Calculated properties

| Compound | Symmetry | Case | Functional | Result |
|---|---|---|---|---|
| trigonal PdTeSe | P3m1, trigonal | - | r²SCAN+rVV10 | energy width of the hyperbolic regime 0.00 eV; CIELAB chroma C*ab 2; lightness index L* 90; CIELAB a* -1; CIELAB yellow-blue coordinate b* 2; plasma energy (minimum over polarisation directions) 4.66 eV |
| tetragonal Cs₂PbHgI₆ | I4/m, tetragonal | - | r²SCAN+rVV10 | E_form -1.03 eV per atom |
| rhombohedral GeCl₂ | R3̄, rhombohedral | - | r²SCAN+rVV10 | calculated E_gap 3.03 eV |
| Li2BaCdSb2 | P3m1 | - | r2SCAN meta-GGA | G-modulus 21.8 GPa; Young's modulus E 54.5 GPa |
| tetragonal Li₅Hg₂Bi₅ | P4mm, tetragonal | - | DFT (PBE) | calculated density 8.37 g/cm³; formation energy with respect to competing phases 19 meV/atom; cohesion energy 2.06 eV per atom; electronic density of states at the Fermi level N(EF) 0.32 per eV per atom |
| Ta2P | Pnnm | - | r2SCAN meta-GGA | cell volume per atom 15.8 Å³ per atom |
| rhombohedral LaScN₂ | R3̄m, rhombohedral | - | r2SCAN meta-GGA | E_form -1.66 eV per atom |
| tetragonal CuHgSe₂ | P4̄m2, tetragonal | - | r2SCAN meta-GGA | calculated density 7.20 g/cm³; formation energy with respect to competing phases 41 meV/atom; cohesion energy 2.54 eV per atom; electronic density of states at the Fermi level N(EF) 0.79 per eV per atom |
| tetragonal ZrGeO₄ | I4₁md, tetragonal | - | r²SCAN, of the electrons alone, at long wavelengths | optical index n 2.134; Δn 0.091 |
| tetragonal Li₂Cd₃SiAs₄ | I4̄2m, tetragonal | - | HSE06 hybrid DFT | calculated minimum direct energy gap 0.66 eV |
| rhombohedral Cs₃Cu₃P₂ | R3̄m, rhombohedral | - | r²SCAN+rVV10 | calculated density 4.84 g/cm³; formation energy with respect to competing phases -30 meV/atom; cohesion energy 3.12 eV per atom |
| rhombohedral NaLaMgTeO₆ | R3, rhombohedral | - | r2SCAN meta-GGA | calculated density 5.67 g/cm³; formation energy with respect to competing phases 12 meV/atom; cohesion energy 5.01 eV per atom |
| monoclinic Sb₅Te₄ | C2/m, monoclinic | - | DFT (PBEsol) | magnetization M 0.00 μB per atom |
| tetragonal LaHoO₂Te | I4mm, tetragonal | - | r2SCAN meta-GGA | calculated density 7.49 g/cm³; formation energy with respect to competing phases 27 meV/atom |
| trigonal InNb₂NCl₂ | P3̄m1, trigonal | wavelength: 633, thickness: 10 | PBEsol, from the optical spectrum | ωp,intra 4.92 eV |
| NaMnSb | P4/nmm | - | r²SCANh | r²SCANh bandgap Eg 1.42 eV; offset of the lowest direct bandgap above the fundamental bandgap with the r2SCANh hybrid functional 0.43 eV |